First-principles data

HF* dissociation to F* and H* on the Al/Ni-terminated NiAl(110) surface / rev-vdW-DF2 / F–H distance in the transition state, breaking bond 1.14 angstrom / transition-state imaginary-mode wavenumber with immobile slab atoms, sign dropped 679 cm^-1 / Bader charge on the adsorbate in the transition state (net) -0.40 e / ZPE difference between transition state and initial state -0.12 eV
HF* dissociation into F* and H* on C-covered Mo(110) (11.6 C atoms nm⁻²), slab area 1.12 × 10⁻¹⁴ cm² per cell / rev-vdW-DF2 (remark: the layer has a lower arrangement that the search missed; the surface itself rearranges; counts from the reactant's rearranged layer; the search may have missed a lower arrangement of the layer; may include a further rebuilding of the surface) / F–H distance in the transition state, breaking bond 1.22 angstrom / transition-state imaginary-mode wavenumber with immobile slab atoms, sign dropped 1049 cm^-1 / Bader charge on the adsorbate in the transition state (net) -0.51 e / ZPE difference between transition state and initial state -0.13 eV
the reaction HF* → F* + H* on Mo/N-terminated β-Mo2N(001) / rev-vdW-DF2 / F–H distance in the transition state, breaking bond 1.16 angstrom / transition-state imaginary-mode wavenumber with immobile slab atoms, sign dropped 776 cm^-1 / Bader charge on the adsorbate in the transition state (net) -0.45 e / ZPE difference between transition state and initial state -0.14 eV
HF* dissociation to F* and H* on the Al/Rh-terminated RhAl(110) surface / rev-vdW-DF2 / F–H distance in the transition state, breaking bond 1.12 angstrom / transition-state imaginary-mode wavenumber with immobile slab atoms, sign dropped 554 cm^-1 / Bader charge on the adsorbate in the transition state (net) -0.35 e / ZPE difference between transition state and initial state -0.11 eV
surface reaction HF* + O* → OH* + F* on the Ir(111) surface / rev-vdW-DF2 / F–H distance in the transition state, breaking bond 1.05 angstrom / d(H–O) at the transition state for the incipient bond 1.40 angstrom / transition-state imaginary-mode wavenumber with immobile slab atoms, sign dropped 206 cm^-1 / Bader charge on the adsorbate in the transition state (net) -0.87 e / ZPE difference between transition state and initial state 0.00 eV